Calculated properties

CsHSe in I4mm by vdW-DF2 → elastic stiffness coefficient c11 26.39 GPa, elastic stiffness coefficient c12 16.59 GPa, elastic stiffness coefficient c13 3.95 GPa, elastic stiffness coefficient c33 32.89 GPa, elastic stiffness coefficient c44 -41.32 GPa